[GGA-PBEsol] adsorbate-free monoclinic HfO2(-111), band of the antisymmetric deformation of CH3 bonded to Si (6 modes per cell) at the reacting site after the step SiMe3(NMe2) → SiMe3* + NMe2*, supercell cross-section 1.3 nm² (remark: not checked against measurements; the product may have lower forms): IR band intensity per simulation cell (electric field along the surface normal) = 7.6 km/mol
[ωB97M-V//ωB97X-D3(BJ)] gas-phase dissociation Sb(NMe2)⁻ → Sb + NMe2⁻ (remark: not checked against measurements): dissociation energy D_0 = 2.47 eV
[r2SCAN+rVV10] Si(100)-(2×1), with one NH2 and one H on each dimer, and every NH2 on the same side of the row, band of the antisymmetric Hf-Cl stretch of Cl bonded to Hf (mixed with the motion of the slab's own bonds; one mode per cell) at the reacting site after the step N-H* + HfCl4 → N-HfCl3* + HCl, 1.2 nm² cell (remark: the product may have lower forms): d_avg of the bonds involved in the stretching mode = 2.406 Å, Cartesian interatomic force constant along the bond = 9.0 eV/Å²
[r2SCAN meta-GGA] indium zinc oxide (amorphous, 1 In per 1 Zn), O atom (bonded to 2 In and 1 Zn; to 3 In and 1 Zn without the defect; 2.17 Å from the defect) at an O vacancy (charge +2; the missing O was bonded to 3 In and 1 Zn; nearest metals Zn at 2.1 Å, In at 2.4 Å, In at 2.6 Å, In at 2.7 Å and Zn at 2.8 Å) (remark: such values missed their lab check; a learned potential made the glass): oxygen-17 quadrupolar coupling C_Q = 5.51 MHz, asymmetry parameter η of the electric field gradient tensor = 0.58
[r2SCAN with semicore states] amorphous In-Ga-Zn-O (In:Ga:Zn = 1:1:4), O atom (bonded to 1 In, 1 Ga and 1 Zn at 1.79 to 2.11 Å), quenched sample no. 1, free of defects (remark: such values missed their lab check; a learned potential made the glass): oxygen-17 quadrupolar coupling C_Q = -4.71 MHz
[r2SCAN meta-GGA] α-Si3N4 (space group P31c), Zr on Si's site, on the 6c site with 4 N neighbours at a mean 1.74 Å (remark: this charge state isn't settled): shortest Zr–N bond length, q = +1 = 1.99 Å, off-center displacement of Zr (charge state +1) = 0.15 Å
[HSE06 on r2SCAN geometries] amorphous In-Ga-Zn-O (In:Ga:Zn = 2:1:3), Zn atom (neighbours O at 1.96, 1.99, 2.01 and 2.04 Å; nearest metal Zn at 2.80 Å; 2.01 Å from the defect) at an O vacancy (charge +1; the missing O was bonded to 2 In and 2 Zn; nearest metals Zn at 2.0 Å, In at 2.0 Å, In at 2.4 Å, Zn at 2.8 Å and In at 3.4 Å) (remark: a learned potential made the glass; it may ionize in a larger cell; this form is never the stable one in HSE06): integrated s spin density within the atom's PAW sphere = 0.004 electrons, atomic p spin population (PAW sphere) = 0.003 electrons, spin-up minus spin-down d occupation in the atom's PAW sphere = 0.005 electrons
[rev-vdW-DF2] CH-covered Si-terminated IrSi(011) (cell axes b < a < c), cell cross-section 1.57 nm^2 (remark: not checked against measurements): E_f per adsorbate at 0.6 nm⁻² (average, referenced to CH4(g) and H2(g)) = 1.84 eV
[r2SCAN meta-GGA] bismuth-doped germanium (Fd-3m) with a substitutional dopant concentration of 3.4×10²⁰ cm⁻³ (0.781 at.%), periodic dopants in charge state q = 0, undoped lattice parameters from r2SCAN, w/o SOC, CB edge taken as E_c(L) (remark: not checked against measurements): ΔE_V on doping (host-core aligned) = -0.021 eV, Bloch character retained by the valence band edge = 99 %, bismuth character of the valence band edge = 1.0 %, conduction-band shift ΔE_c relative to the undoped crystal, aligned at the host cores = -0.044 eV, unfolded weight at the conduction band edge E_c = 96 %, projection of the CBM state onto Bi = 1.7 %
[transition-state theory on r2SCAN+rVV10] H-covered diamond(111), reaction CH3(g) + H* → CH4(g) (abstraction by a radical) at a surface C atom, periodic surface cell, 0.88 nm² (remark: this method missed its lab check on barriers): common logarithm of the barrier-crossing frequency per free site, in s⁻¹, from the gas at 1 Torr and 700 °C = 2.6, common logarithm of the barrier-crossing frequency per free site, in s⁻¹, from the gas at 1 Torr and 900 °C = 2.9, common logarithm of the barrier-crossing frequency per free site, in s⁻¹, from the gas at 1 Torr and 1100 °C = 3.1
[RPBE//rev-vdW-DF2] reaction Rh(acac)(CO)2* → Rh(CO)2* + acac* on Al/Rh-terminated RhAl(110), acac: acetylacetonate (remark: this method puts whole depositions too far uphill): reaction energy E_rxn, non-interacting separate adsorbates = -0.79 eV
[HSE06 on r2SCAN geometries] amorphous In-Ga-Zn oxide (In:Ga:Zn = 1:1:2), O atom (bonded to 1 Ga and 3 Zn; 2.99 Å from the defect) at an O vacancy holding one H (charge +1; as H on metal; the missing O was bonded to 1 In, 1 Ga and 2 Zn; nearest metals Zn at 2.0 Å, Zn at 2.0 Å, In at 2.2 Å, Ga at 2.5 Å and Zn at 3.4 Å) (remark: such values missed their lab check; a learned potential made the glass): oxygen-17 quadrupolar coupling C_Q = 3.36 MHz
[optB88-vdW//rev-vdW-DF2] CH3CH2CH2C* → CH3CH2CHC* + H* on Ni(111) (remark: not checked against measurements): reaction energy E_rxn, non-interacting separate adsorbates = 0.11 eV
[GGA-PBEsol] single Cu adatom on one layer of pseudomorphic Mo on Ru(0001) (remark: not checked against measurements; the added element's arrangement is assumed): hopping diffusion barrier E_hop along the lowest-barrier direction = 0.090 eV
[ωB97M-V//ωB97X-D3(BJ)] the gas-phase dissociation TaCl3(OiPr)⁻ → TaCl2(OiPr) + Cl⁻ (remark: not checked against measurements; spin-contaminated): dissociation energy D_0 = 2.23 eV
[optB88-vdW//r2SCAN+rVV10] Si0.5Ge0.5(100)(2×1) at 1 ML H coverage (one H on each dimer atom), SiH4 adsorbed, simulation cell cross-section 1.22 nm² (remark: not checked against measurements; one random arrangement of the alloy): ΔE_ads for the molecularly adsorbed state (negative = stable) = -0.27 eV
[optB88-vdW//rev-vdW-DF2] CNH(ads) → CN(ads) + H(ads) on tetragonal MoSi2(110) (Mo/Si termination) (remark: not checked against measurements): reaction energy E_rxn, non-interacting separate adsorbates = 0.37 eV
[r2SCAN ΔSCF on r2SCAN+rVV10 geometries] a-Al2O3 (7.2 OH/nm²), O atom (bonded to 2 H, and to Al of the surface; donating an H bond to O) of intact adsorbed H2O, surface coverage 0.90 nm⁻² (remark: not checked against measurements; one small patch, and a learned potential made the glass; the surface is metastable, as it has a lower form): XPS chemical shift of O 1s vs. O bonded to 2 H in H2O(g) = -1.67 eV, ΔBE_initial(O 1s) vs. O bonded to 2 H in H2O(g) = 0.44 eV, final-state contribution to the O 1s core-level shift relative to O bonded to 2 H in gas-phase H2O = -2.11 eV
[harmonic transition-state theory on optB88-vdW//rev-vdW-DF2] the reaction tmeda* → CH3N(CH2)CH2CH2N(CH3)CH3* + H* on Al/Ni-terminated NiAl(110), tmeda: tetramethylethylenediamine (remark: the same calculation in rev-vdW-DF2 missed its lab check on barriers): log10 of the forward rate coefficient in s⁻¹ at 200 °C = -0.5, log10 of the forward rate coefficient in s⁻¹ at 300 °C = 1.8, log10 of the forward rate coefficient in s⁻¹ at 400 °C = 3.5, log10 of the reverse reaction rate per site in s⁻¹ at unit coverages and 300 °C = 5.4, log10 of the reactive sticking probability at 300 °C = -4.1
[rev-vdW-DF2] cyclic CH(CH2CH3)CH2CH2CH2CH2 adsorbed on the Ir(211) surface: longest carbon-carbon bond length in the adsorbate = 1.55 Å, length of the longest C-H bond within the adsorbed species = 1.16 Å
[ωB97M-V/C-PCM//B3LYP-D4 with no outer waters] the aqueous equilibrium [Mn(NH3)3(H2O)3]²⁺ + NH3 ⇌ [Mn(NH3)4(H2O)2]²⁺ + H2O (remark: the same calculation in ωB97M-V/SMD missed its lab check): log K for binding at 25 °C = 2.3
[r2SCAN + spin-orbit coupling] LiIn (space group Fd-3m), r2SCAN structure (remark: the lattice has imaginary phonons at 295 K in one or more functionals): average Fermi velocity = 7.26 ×10⁵ m/s
[HSE06 on r2SCAN+rVV10 geometries] (10-10) 180° domain wall in wurtzite Al0.167Sc0.417Ga0.417N, inversion boundary IDB* with zigzag structure, one sample of random alloy disorder on 216 sites (remark: not checked against measurements): domain wall energy density = 174 mJ/m², mean ΔE_DW,mig (flat wall, single step) = 276 mJ/m²
[rev-vdW-DF2] gaseous Zn4(dmae)4(Me)4 in the saturated vapor over solid Zn4(dmae)4(Me)4, molecular crystal, space group P42/n, 2 formula units per primitive cell (remark: this method missed its lab check on differences between like compounds; melting and decomposition are ignored; this method overstates metal-organics' vapor pressures, on average over tenfold; this functional's sublimation energies depend on the pseudopotentials): vapour-phase mole fraction at the temperature where the vapour pressure reaches 1 Torr = 0.014